DFT results

Task: estimate the hybrid DFT (HSE06) result for Cs2NpI2Br4 [I4/mmm, #139].
Answer: calculated lowest direct bandgap 2.67 eV

Task: estimate the DFT (r2SCAN) result for TaFeAl [Imma, #74].
Answer: magnetization M 0.0 μB/atom

Task: estimate the DFT (r2SCAN) result for HfPd7Ge2 [I4/mmm, #139].
Answer: ρλ figure of merit along the worst transport axis 31.0 ×10⁻¹⁶ Ω m²

Task: estimate the DFT (r2SCAN) result for MoPt2Si3 [Pmc21].
Answer: absorptive part of the interband relative permittivity at 3 eV 16 and absorptive part of the interband relative permittivity at 5 eV 15

Q: What does r2SCAN+rVV10 shifted to the HSE06 gap give for FrHS3 [P21, #4]?
A: The E_onset (direct absorption, α = 1/μm) is 3.06 eV, the calculated absorption onset relative to the band gap is 0.25 eV, the E_onset (direct absorption, α = 10/μm) is 3.42 eV, the 589 nm absorption coefficient due to k-conserving transitions is 0.00 per μm and the ideal solar cell efficiency η (thickness L = 0.5 μm, direct absorption) is 3.6 %.

Q: What does r2SCAN+U+rVV10 give for GdCrBr6 [C2, #5]?
A: The absolute difference between majority- and minority-spin VBM energies is 0.02 eV and the energy separation between the spin-up and spin-down conduction band minima is 1.36 eV.

Task: estimate the DFT (r2SCAN) result for Ag3ZnIn2 [C2/c, #15].
Answer: elastic constant C46 0.3 GPa

Q: What does r2SCAN+rVV10 give for LaYBiAs [R3m, #160]?
A: The quadrupole asymmetry parameter for bismuth is 0.00, the Bi NQCC (absolute value) is 7.48 MHz, the highest-frequency Bi NQR line is 1.25 MHz, the arsenic electric field gradient (Vzz) is -1.09 ×10²¹ V/m², the quadrupole asymmetry parameter for arsenic is 0.00 and the As NQCC (absolute value) is 8.16 MHz.